Calculations on orthorhombic InZrMg [Amm2] with r²SCAN yield an E_f of -0.3 eV atom⁻¹.